Calculated properties

| formula | symmetry | functional | Tc (anisotropic Eliashberg, r2SCAN, any SOC correction included) [K] |
|---|---|---|---|
| Ba₂N | R3̄m, #166 | anisotropic Eliashberg theory in r2SCAN | 0.4 |